Calculated properties

According to WC, Cu2NiRh2 in Immm has a N(E) within ~0.2 eV of EF of 1.371 states/eV per atom. At the PBE level, a two-dimensional crystal of Re2TaS5Se (+2.4% uniaxial strain in its plane, at right angles to a shortest lattice vector) (remark: doubtful: the average over energy may be far from the value at the Fermi level itself, and can even change the other way) shows a N(E) within ~0.2 eV of EF of 0.382 states/eV per atom. At the LDA level, WNbSe4 in P-6m2 shows a N(E) within ~0.2 eV of EF of 0.465 states/eV per atom. At the PBE level, Ni3Mn3SbP2 in P-6 (+2.4% biaxial strain in the (0001) plane) shows a N(E) within ~0.2 eV of EF of 0.754 states/eV per atom, a spin polarization P close to the Fermi level of -51.24 %, a largest local spin magnetic moment μ_spin of 2.403 Bohr magnetons, a strain energy Es of 9.063 meV per atom and a mean in-plane normal stress in the tension-positive convention of 4.397 GPa. At the PBE level, rock-salt VC in Fm-3m shows a N(E) within ~0.2 eV of EF of 0.568 states/eV per atom, a mean carrier speed at the Fermi energy of 4.654 10⁵ m/s, a shear modulus (VRH average) of 219.2 GPa, a Hill-averaged Young's modulus of 531.8 GPa, an elastic tensor component C11 of 652.8 GPa and an elastic tensor component C12 of 136.8 GPa. Experimentally, it has a shear modulus of 157 GPa (298 K) and a Young's modulus of 434 GPa (297 K). According to PBEsol, a sheet of Mo2S3Se (on the lattice of Ge2S3Se) has a N(E) within ~0.2 eV of EF of 0.396 states/eV per atom. At the PBEsol level, L12 Au3Ag (+1.5% biaxial strain in the (001) plane, other dimensions held) shows a N(E) within ~0.2 eV of EF of 0.268 states/eV per atom, a mean carrier speed at the Fermi energy of 9.968 10⁵ m/s, a strain energy Es of 7.648 meV per atom and a mean in-plane normal stress in the tension-positive convention of 4.634 GPa. According to LDA, Pt2Mn5Re in P4/mmm (-1.5% biaxial strain in the (001) plane) has a N(E) within ~0.2 eV of EF of 0.755 states/eV per atom, a spin polarization P close to the Fermi level of -10.17 % and a largest local spin magnetic moment μ_spin of 2.735 Bohr magnetons. According to r2SCAN, B2 RuTa has a N(E) within ~0.2 eV of EF of 1.392 states/eV per atom and a mean carrier speed at the Fermi energy of 3.471 10⁵ m/s. At the r2SCAN level, HfPbK2O4 in P-3m1 shows a N(E) within ~0.2 eV of EF of 0.736 states/eV per atom. At the LDA level, VSnS2Se2 in P3m1 (+2.25% biaxial strain in the (0001) plane, other dimensions held) shows a N(E) within ~0.2 eV of EF of 0.351 states/eV per atom, a spin polarization P close to the Fermi level of 80.97 % and a largest local spin magnetic moment μ_spin of 1.191 Bohr magnetons. According to r2SCAN+rVV10, GaAlSb2 in Cm (-2% biaxial strain in the (001) plane) has a N(E) within ~0.2 eV of EF of 0.372 states/eV per atom. At the PBE level, Ni2Pd in C2/c (+1.6% biaxial strain in the (010) plane) shows a N(E) within ~0.2 eV of EF of 1.610 states/eV per atom, a spin polarization P close to the Fermi level of -79.95 % and a largest local spin magnetic moment μ_spin of 0.763 Bohr magnetons. At the PW91 level, ordered Sn0.5Ge0.25Si0.25 in Pmm2 shows a N(E) within ~0.2 eV of EF of 0.065 states/eV per atom. At the PBE+D3(BJ) level, Bi2Sc2Te3 in R-3m shows a N(E) within ~0.2 eV of EF of 0.300 states/eV per atom. At the r2SCAN level, WRuN2 in R-3m (on the lattice of TiWN2) shows a N(E) within ~0.2 eV of EF of 0.934 states/eV per atom and a mean carrier speed at the Fermi energy of 3.187 10⁵ m/s.